{"compound": "hexagonal MnTe", "space_group": "P63/mmc, hexagonal", "system": "(0001) biaxial strain, ε = +1.2%", "method": "DFT (PBE)", "density of states within about 0.2 eV of the Fermi level [states/eV per atom]": 1.207, "mean Fermi velocity [10⁵ m/s]": 2.350, "spin polarisation near the Fermi level [%]": -36.66, "largest spin moment on one atom [μB]": 2.226, "expt.": "unstrained MnTe (NiAs type, P63/mmc): ordered moment = 5 μB (for Mn)"}